DFT results

compound	symmetry	theory	enthalpy of formation [eV/atom]
As2BaZn2	P-3m1	r²SCAN	-0.80
vuorelainenite (MnO4V2)	-	r²SCAN	-2.48